First-principles data

AuAg2Pd6Mg3 (C2/m), +1.6% biaxial strain in the (001) plane by DFT (r2SCAN) (remark: without LO-TO splitting) → highest optical phonon frequency at Γ 244 cm⁻¹